When Rb2PbTe2 (Ibam) (+0.75% biaxial strain in the (001) plane) is calculated with PET-OMat-S (machine-learned potential), the volume per atom is 49.1 Å³/atom.
When MgGeN2 (R-3m, No. 166) is calculated with DFT (PBEsol), the compression modulus is 198 GPa.
We ran MS1 on YbOCl (R-3m, No. 166) ([11-20] axis strained uniaxially by -2%) and found that its CBM effective mass is 1.22 m₀.
When In3Ga4PAs6 (R3m, No. 160) is calculated with PET-OMat-S (machine-learned potential) (remark: without LO-TO splitting), the highest Γ-point phonon frequency is 310 1/cm.
We ran DFT (PBEsol) on SnZnGe2O6 (R3, No. 146) (R3 ordered phase, 58% dissimilar pairs) and found that its volume per atom is 11.1 Å³/atom.
We ran r2SCAN meta-GGA on Ba6AlSbAs (P-6, No. 174) and found that its theoretical bandgap energy is 0.00 eV.
We ran DFT (PBEsol) on CdGeP2 (P-4m2, No. 115) (keeping the CdSnP2 lattice) and found that its R at 589 nm is 30.96 %, its real part of the complex refractive index at 589 nm is 3.334, its extinction coefficient k at 589 nm is 0.730, its real part of the complex refractive index at 193 nm is 1.073 and its extinction coefficient k at 193 nm is 2.365. As measured, unstrained CdGeP2 (chalcopyrite, I-42d) has a refractive index of 3.15 (at 10600 nm).
We ran r2SCAN+D3(BJ)-ATM on La4PSe3 (I4/mmm, No. 139) ((001) plane strained biaxially by +1.5%) and found that its mean density of states in a window of roughly ±0.2 eV centred on E_F is 0.504 states/eV per atom.
When HfZrSnSe6 (R-3, No. 148) (R-3 ordered phase, 100% dissimilar pairs) is calculated with MACE-MPA-0 (machine-learned potential) (remark: doubtful: it includes the strain energy of another functional's geometry), the relative energy vs. R3 ordering is -0.291 meV/atom.
We ran PBEsol+DMFT on WIrCo2 (Cmcm) (-1.6% biaxial strain in the (010) plane) and found that its largest long-lived d-shell local moment in the paramagnetic state is 0.231 μB, its maximum short-time (τ = 0) d-shell moment is 1.455 μB and its effective mass enhancement is 1.395.
When Rb3NaAu2As2 (Pm) is calculated with r2SCANh, the theoretical bandgap energy is 1.47 eV.
When MgLa2TaO6 (R-3, No. 148) ((11-20) biaxial strain, ε_∥ = -3%, ε_⊥ = 0) is calculated with DFT (PBEsol), the mean density of states in a window of roughly ±0.2 eV centred on E_F is 0.378 states/eV per atom, the strain energy per atom is 28.51 meV/atom and the mean in-plane normal stress in the tension-positive convention is -12.79 GPa.